Simulation summary

* Lu3Ru2In (P4/mmm): PBEsol+DMFT maximum dynamically screened moment of a d shell in the paramagnetic state 0.041 μB, largest instantaneous d-shell magnetic moment 1.444 μB, quasiparticle mass enhancement 1.067